Task: estimate the DFT-PBEsol result for KLaO2 (R-3m) (+1.2% biaxial strain in the (10-10) plane).
Answer: hole conductivity effective mass (directional harmonic mean) 1.595 m_e